DFT results

With r2SCAN+SOC, we obtain for a neutral zinc-on-cadmium antisite defect (site 1 of 3) in Cd<sub>3</sub>Zn<sub>3</sub>STe<sub>5</sub> [P1, no. 1] (24-atom cell, μ<sub>i</sub> = μ<sub>i</sub>(pure element)) (remark: doubtful: it includes the strain energy of another functional's geometry) a formation energy of 0.03 eV.
Calculations on U<sub>4</sub>Te<sub>3</sub>O<sub>4</sub> [I4/mmm, no. 139] with hybrid DFT (HSE06) (remark: doubtful) yield a density of states N(E) averaged over approximately E<sub>F</sub> ± 0.4 eV of 0.055 states/eV per atom and a spin polarization near E<sub>F</sub> of 99.05 %.
Calculations on an arsenic substitutional on antimony in Ti<sub>5</sub>CuSb<sub>3</sub> [P6<sub>3</sub>/mcm, no. 193] (1 in every 12 substituted) with hybrid DFT (HSE06) yield a substitutional energy of -0.67 eV.
Calculations on MoCo<sub>8</sub>(001) [I4/mmm, no. 139] (3.5 Å thick film) with DFT (PBEsol) yield a workfunction of 4.74 eV.